DFT results

- Sc5As4S in Immm, orthorhombic: DFT (r2SCAN) ρλ along the worst axis 30.0 ×10⁻¹⁶ Ω m²
- La5SnSb4 in I4/m: r2SCAN+rVV10 ρλ along the worst axis 49.3 ×10⁻¹⁶ Ω m²